Calculated properties

When Al substituting for Hf at the 180° domain wall on (010) in ferroelectric orthorhombic (Pca2_1) HfO2 (with the tetragonal pattern kept and the polar layers in register, at +1% biaxial strain across the polar axis, charge -1, defect at (0, 0, 0) of the non-polar parent's cell, one defect per 53 Å² of wall, wall moving with oxygen staying in its cation tetrahedron) is calculated with LDA on r2SCAN+rVV10 geometries (remark: not checked against measurements; uncorrected for its images' field, which can attract the wall; may be far too low, as this method favours a form midway through the step), the barrier for the wall to step through the defect (easier direction) is 0.126 eV and the barrier for the wall to step through the defect (harder direction) is 0.300 eV. When one Pt atom filling a single Ti vacancy 3.8 Å beneath the Si/Ti-terminated (0001) facet of Ti5Si3 is calculated with BEEF-vdW on rescaled rev-vdW-DF2 geometries (remark: the same calculation in rev-vdW-DF2 missed its lab check on pure metals), the substitution energy (Pt taken from solid Pt, Ti returned to solid Ti) is 0.18 eV. When an O atom (neighbours Ga at 1.88 Å (which has 4 O), Ga at 1.98 Å (5 O), In at 2.20 Å (5 O), In at 2.61 Å (5 O); 2.25 Å from the defect) at an O vacancy (charge 0; the missing O was bonded to 3 In and 1 Ga; nearest metals In at 1.7 Å, In at 2.0 Å, In at 2.4 Å, Ga at 2.4 Å and Ga at 3.4 Å) in amorphous InGaO_x (In/Ga = 1/1) (1 eV broadening, energy scale calibrated to ZnO's measured peak) is calculated with r2SCAN with half a core hole (remark: such values missed their lab check; a learned potential made the glass), the onset of the O K-edge absorption (where the cross-section reaches 0.25 Mb) is 531.20 eV, the centroid of the O K-edge absorption (over 528 to 548 eV) is 538.52 eV, the peak energy of the O K-edge absorption (1st of 4 peaks) is 532.2 eV, the peak energy of the O K-edge absorption (2nd of 4 peaks) is 535.2 eV, the peak energy of the O K-edge absorption (3rd of 4 peaks) is 538.2 eV and the peak energy of the O K-edge absorption (4th of 4 peaks) is 539.7 eV. We ran rev-vdW-DF2 on ZrCpCl2 adsorbed on Al-terminated D023-ZrAl3(110) (remark: this method missed its lab check) and found that its formation energy (against Zr(s), CH4(g), HCl(g) and H2(g)) is 0.08 eV. When La on Hf's site next to Ta on Hf's site in monoclinic HfO2 (P21/c) (charge +1, spin 1/2, about C1 symmetry, nucleus: Hf with 7 O at 2.02 to 2.23 Å, 3.12 Å from the atom with the most spin) is calculated with DD-PBE0 on HSE06 geometries (remark: the isotropic part lacks core polarization), the isotropic ¹⁷⁷Hf hyperfine coupling a is -7.49 MHz and the axial ¹⁷⁷Hf hyperfine coupling b (A∥ = a + 2b) is -0.35 MHz. We ran r2SCAN with semicore states on a Ga atom (bonded to 4 O at 1.80 to 1.90 Å) in amorphous In-Ga-Zn oxide (In:Ga:Zn = 2:3:1) (defect-free, quenched sample 5) (remark: such values missed their lab check; a learned potential made the glass) and found that its quadrupole coupling C_Q of ⁷¹Ga is -16.8 MHz. When the reaction Al(Me-amd)(CH3)* → Al(Me-amd)* + CH3* on Al/Cu-terminated η2-CuAl(001) (axes b < c < a) (Me-amd: N,N'-dimethylacetamidinate) is calculated with optB88-vdW//rev-vdW-DF2 (remark: the same calculation in rev-vdW-DF2 missed its lab check), the activation barrier from the adsorbed reactant is 1.81 eV. When the ligand transfer F* + SiCl(CH3)3 → Cl* + SiF(CH3)3, which hands Cl to a top Zn atom (originally bonded to 4 F and 1 O) on fluorinated ZnO(10-10) in the wurtzite structure, 11.9×10¹⁴ F/cm² (1.34 nm² cell) is calculated with rev-vdW-DF2//r2SCAN+rVV10 (remark: not checked against measurements; the surface is metastable, as it has a lower form), the energy of the most strongly bound state found (relative to the separated reactants) is -1.51 eV and the reaction energy (from the most strongly bound state found to the separated products) is 0.62 eV. When Cu(Si) in 3C-SiC (net spin 3 μB at charge 0 and 2 μB at charge -1) is calculated with DD-r2SCAN (remark: the spin is unsure; such values missed their lab check), the relaxation energy (charge 0, from the geometry of charge -1) is 0.27 eV, the Huang Rhys factor (charge 0, from the geometry of charge -1) is 4.7, the effective phonon energy (charge 0, along the 0/-1 configuration coordinate) is 46 meV, the relaxation energy (charge -1, from the geometry of charge 0) is 0.27 eV, the Huang Rhys factor (charge -1, from the geometry of charge 0) is 4.6 and the effective phonon energy (charge -1, along the 0/-1 configuration coordinate) is 48 meV. We ran rev-vdW-DF2 on r2SCAN+rVV10 geometries on the reaction Si-Si + HCl → Si-Cl + H-Si of one molecule with one Si-Si bond in amorphous hydrogenated silicon-rich nitride (SiN:H) with 13 atomic percent hydrogen (simulation cell Si52N56H16) (at one 2.41 Å bond picked as typical, with the attacked Si bonded to 1 H, 2 N and 1 Si, and the leaving Si to 3 N and 1 Si at angles of 107°, 110° and 111° to the bond) (remark: not checked against measurements; the glass is a bond-switching model) and found that its energy of the molecule beside the bond before it reacts (relative to the free gas and the empty glass) is 1.59 eV. We ran HISS on Pd on Cd's site in zinc-blende CdTe (F-43m) (net spin 2 μB at charge 0 and 1 μB at charge -1) (remark: such values missed their lab check) and found that its relaxation energy (charge 0, from the geometry of charge -1) is 0.21 eV, its Huang Rhys factor (charge 0, from the geometry of charge -1) is 24, its effective phonon energy (charge 0, along the 0/-1 configuration coordinate) is 8 meV, its relaxation energy (charge -1, from the geometry of charge 0) is 0.22 eV, its Huang Rhys factor (charge -1, from the geometry of charge 0) is 24 and its effective phonon energy (charge -1, along the 0/-1 configuration coordinate) is 8 meV. When one impact of a neutral 5 eV O atom on amorphous SiO2 with a free OH surface concentration of 1.4 × 10¹⁴ cm⁻² (incident along the normal, on a line that passes 0.34 Å from O 0.6 Å below the top and 1.46 Å from Si 1.2 Å below the top, slab at 0 K) is calculated with r2SCAN meta-GGA (remark: not checked against measurements; one trajectory, not a mean; a learned potential made the glass), the lasting energy change (of the relaxed slab holding the O and whatever left it, at rest, over the untouched slab and the free projectile) is -2.33 eV. When the reaction Mo((CH3)3CN)2(N(CH3)2)2* → Mo((CH3)3CN)2(CH3NCH2)(N(CH3)2)* + H* on Si-terminated Mo3Si(110) is calculated with rev-vdW-DF2 (remark: this method puts whole depositions too far uphill), the reaction energy (each species adsorbed separately) is 0.41 eV. When an ordered monolayer of the sulfonic acid C8H18O3S (R-SO3H → RSO3* + ½ H2, R = octyl) on clean gold (111) surface (3.92 molecules per nm², 2 per cell) is calculated with BEEF-vdW on rev-vdW-DF2 geometries (remark: this kind of calculation missed its lab check; such changes were mostly too negative; without the herringbone reconstruction), the change in work function on coating is 0.04 eV. We ran RPBE on tungsten at a Σ = 19 (331)[1-10] symmetrical tilt boundary in an fcc copper bicrystal (one solute atom per 1.11 nm²) (remark: only its sign in r2SCAN was checked against measurements) and found that its Rice-Wang change in the work of separation per solute atom (negative if embrittling) (solute at its most stable site on either fracture surface) is 0.15 eV. We ran r2SCAN meta-GGA on S trapped at a vacancy of Ni in Ni3Al (Pm-3m) (S next to 8 Ni and 4 Al) (remark: run without spin, though r2SCAN would give the crystal moments) and found that its vibrational energy ħω of S in the fixed host (lowest of three modes) is 11 meV, its vibrational energy ħω of S in the fixed host (middle of three modes) is 25 meV and its vibrational energy ħω of S in the fixed host (highest of three modes) is 25 meV.